When a PdNi$_{2}$Sn$_{4}$(001) slab (C2/m) (t$_{film}$ = 10.1 Å) is calculated with r2SCAN meta-GGA, the work function Φ is 4.4 eV.